Calculated properties

[r²SCAN] Cr3Co2N in P4132: magnetisation = 0.92 T, spin polarisation at Fermi level = 21 %
[r²SCAN] Ba2CeCs3O6 in C2/m: magnetisation = 0.044 T, spin polarisation at Fermi level = -100 %